DFT results

| Crystal | Symmetry | Case | Method | Remark | Result |
|---|---|---|---|---|---|
| monoclinic hafnium oxide | P2<sub>1</sub>/c | Cu<sub>Hf</sub>, overall spin moment 1 μB when the defect charge is -2, 0 μB when it is -3 | DD-r2SCAN | the host also self-traps holes; such values missed their lab check | vertical emission energy for recombination of a valence band hole with the defect in charge state -3 3.89 eV; vertical optical ionization energy, hole to the valence band, initial charge state -2 6.13 eV |
| 4H-silicon carbide | - | Cu<sub>Si</sub>, h configuration on the Si sublattice, M(q = -1) = 2 μ_B, M(q = -2) = 1 μ_B | DD-r2SCAN | such values missed their lab check | vertical emission energy for radiative capture of an electron by the defect in charge state -1 1.17 eV; vertical absorption energy for exciting an electron from the defect at charge -2 to the conduction band 1.73 eV; vertical emission energy for recombination of a valence band hole with the defect in charge state -2 1.77 eV; vertical optical ionization energy, hole to the valence band, initial charge state -1 2.33 eV |
| β-Si3N4 | P63/m | vacancy of N, on the N site with 3 Si neighbours at a mean 1.73 Å, net spin 1 μB at charge +2 and 0 μB at charge +1 | HSE06 hybrid DFT | one charge is never the lowest (negative U); such energies were too low in their lab check | vertical emission energy for radiative capture of an electron by the defect in charge state +2 4.08 eV; vertical optical ionization energy, hole to the valence band, initial charge state +2 1.69 eV |
| diamond cubic silicon | Fd-3m | Ca<sub>i</sub>, overall spin moment 1 μB when the defect charge is +1, 2 μB when it is 0 | DD-r2SCAN | the spin is unsure; depends on the cell's size; such values missed their lab check | vertical emission energy for radiative capture of an electron by the defect in charge state +1 0.07 eV; vertical absorption energy for exciting an electron from the defect at charge 0 to the conduction band 0.11 eV; vertical emission energy for recombination of a valence band hole with the defect in charge state 0 1.04 eV; vertical optical ionization energy, hole to the valence band, initial charge state +1 1.08 eV |